First-principles data

The (110) surface of HfTiSi4 (F222) (4.3 Å film) was studied in PBE, where its electronic DOS in a window of about ±0.2 eV centered on the Fermi energy equals 0.502 states/eV per atom.

A neutral Si-site vacancy in silicon(IV) oxide (Ima2, No. 46) (36-atom cell) was studied in PBEsol, where its calculated largest energy gap near the Fermi level equals 3.801 eV and its calculated energy gap between occupied and unoccupied states equals 0.378 eV. As measured, undoped SiO2 (α-quartz, P3121) has a band gap of 8.9 eV.

A neutral Al-site vacancy in zincblende aluminum monophosphide (F4̄3m, No. 216) (54-atom cell, P-rich) was studied in PET-OMat-S (machine-learned potential), where its defect formation energy equals 3.9 eV.

Within PBEsol, a (110)-oriented slab of PbBi (about 12 Å thick ({100} on the underlying cubic axes)) is found to have an electronic DOS in a window of about ±0.2 eV centered on the Fermi energy of 0.609 states/eV per atom.

Within PBE, RuMnO₄ (Cmmm, No. 65) (remark: doubtful) is found to have a magnetic moment of 0.3 μB/atom.

Within HSEsol, the CdHgSSe (112̄0) surface (R3m, No. 160) (8.4 Å film) is found to have a conduction band minimum below the vacuum level of 4.3 eV.

Within PET-OMat-S (machine-learned potential), a Se substitutional on As (site 1 of 2) in ordered GaP₀.₂As₀.₈ (Cm, No. 8) (1 in 12) is found to have a substitution energy of -0.1 eV.

YSc₃Cu₄ (Im3̄m, No. 229) was studied in PET-OMAD-S (machine-learned potential), where its Hill shear modulus equals 38.25 GPa, its modulus of elasticity (Hill average) equals 99.85 GPa, its highest Gamma-point phonon wavenumber of the calculated cell equals 213.5 1/cm, its mixing energy relative to YCu and ScCu in the Pm3̄m structure equals 22.48 meV atom⁻¹, its Poisson's ratio from the Hill-averaged bulk and shear moduli equals 0.305 and its longitudinal wave velocity of the polycrystalline aggregate equals 4.896 km/s.